Calculated properties

According to DFT (PBEsol), RuNi (No. 221) (at 1.5 GPa) has an electronic DOS in a window of about ±0.2 eV centered on the Fermi energy of 1.133 states/eV per atom and a mean carrier speed at the Fermi energy of 4.232 10⁵ m/s.

According to DFT (r2SCAN), ordered CrW₀.₅Mo₀.₅N₂ (No. 25) has an electronic DOS in a window of about ±0.2 eV centered on the Fermi energy of 0.428 states/eV per atom, a spin polarization ratio near the Fermi energy of 67.84 % and a largest single-site spin moment (m_max) of 2.247 μ_B.

At the DFT-LDA level, GeSb₂Te₄ (No. 166) (uniaxial strain ε = -2.25% along [11̄00]) shows an electronic DOS in a window of about ±0.2 eV centered on the Fermi energy of 0.344 states/eV per atom, a strain-induced change in total energy of 2.099 meV atom⁻¹ and a σ (uniaxial, tension positive) of -0.985 GPa.

Experimentally, YNiO3 (monoclinic perovskite, P21/c) has an ordered moment of 0.7 μB (for Ni, Ni4+ site of charge-disproportionated structure). According to DFT (PBEsol), YNiO3 (R-3c) has an electronic DOS in a window of about ±0.2 eV centered on the Fermi energy of 0.368 states/eV per atom, a spin polarization ratio near the Fermi energy of -15.01 % and a largest single-site spin moment (m_max) of 0.226 μ_B.